Mg2SnPbS2Se2 [Cm] by GGA-PBEsol => calculated Eg^dir 1.134 eV